First-principles data

K2N9Na (C2/m) by AM05 => mean electron effective mass 1.59 m_e
InNb5 (P4/mmm), +3.6% biaxial strain in the (001) plane by PET-OMat-S (machine-learned potential) => volume 20 Å³/atom
HfNSc2 (Immm) by PET-OMat-S (machine-learned potential) => volume 18 Å³/atom
AgAuZnSiSe4 (I-4) by LDA => volume 23 Å³/atom